Computed values

Task: estimate the r²SCAN result for Am1 F6 Fr2 Na1 (Fm-3m).
Answer: density-of-states mass of conduction electrons 11 mₑ, N<sub>C</sub> (300 K) 9e+20 per cm³, energy of the next same-spin conduction band above the lowest conduction band 2.26 eV, energy separation to the opposite-spin conduction band minimum 2.48 eV, hole density-of-states effective mass 34 mₑ and effective DOS N<sub>v</sub> (T = 300 K) 5e+21 per cm³

Task: estimate the r2SCAN+rVV10 result for Ba4Bi2S (I4/mmm).
Answer: density-of-states mass of conduction electrons 0.54 mₑ, N<sub>C</sub> (300 K) 9.8e+18 per cm³, spacing of the two lowest CBs 0.00 eV, m<sub>h</sub>* 0.65 mₑ, hole density-of-states effective mass 1.5 mₑ and effective DOS N<sub>v</sub> (T = 300 K) 4.8e+19 per cm³

Q: What does r²SCAN give for Ag1 F6 Pb1 Y1 (P-31c)?
A: The density-of-states mass of conduction electrons is 0.82 mₑ, the N<sub>C</sub> (300 K) is 1.9e+19 per cm³, the spacing of the two lowest CBs is 0.44 eV, the m<sub>h</sub>* is 8.1 mₑ, the hole density-of-states effective mass is 9.5 mₑ and the effective DOS N<sub>v</sub> (T = 300 K) is 7.4e+20 per cm³.

Q: What does r2SCAN+rVV10 give for Cd2 Se3 Zn1 (Imm2)?
A: The density-of-states mass of conduction electrons is 0.11 mₑ, the N<sub>C</sub> (300 K) is 8.6e+17 per cm³, the spacing of the two lowest CBs is 2.60 eV, the m<sub>h</sub>* is 0.65 mₑ, the hole density-of-states effective mass is 1.0 mₑ and the effective DOS N<sub>v</sub> (T = 300 K) is 2.6e+19 per cm³.

Task: estimate the r²SCAN result for H1 O5 S1 Sc1 (C2/c).
Answer: density-of-states mass of conduction electrons 2.5 mₑ, N<sub>C</sub> (300 K) 9.8e+19 per cm³, spacing of the two lowest CBs 0.07 eV, m<sub>h</sub>* 4.7 mₑ, hole density-of-states effective mass 11 mₑ and effective DOS N<sub>v</sub> (T = 300 K) 9.4e+20 per cm³

Task: estimate the r²SCAN result for Li2 O4 Pb1 Rb2 (C2/m).
Answer: density-of-states mass of conduction electrons 0.49 mₑ, N<sub>C</sub> (300 K) 8.5e+18 per cm³, spacing of the two lowest CBs 3.64 eV, m<sub>h</sub>* 3.3 mₑ, hole density-of-states effective mass 3.4 mₑ and effective DOS N<sub>v</sub> (T = 300 K) 1.5e+20 per cm³

Task: estimate the r²SCAN result for Ba2 O6 Pu1 Sb1 (I4/m).
Answer: density-of-states mass of conduction electrons 5.8 mₑ, N<sub>C</sub> (300 K) 3.5e+20 per cm³, energy of the next same-spin conduction band above the lowest conduction band 0.22 eV, energy separation to the opposite-spin conduction band minimum 0.47 eV, hole density-of-states effective mass 38 mₑ and effective DOS N<sub>v</sub> (T = 300 K) 5.8e+21 per cm³

Task: estimate the r²SCAN result for F1 Na2 Nb1 O3 (P4/nmm).
Answer: density-of-states mass of conduction electrons 1.7 mₑ, N<sub>C</sub> (300 K) 5.4e+19 per cm³, spacing of the two lowest CBs 0.00 eV, m<sub>h</sub>* 1.6 mₑ, hole density-of-states effective mass 3.9 mₑ and effective DOS N<sub>v</sub> (T = 300 K) 1.9e+20 per cm³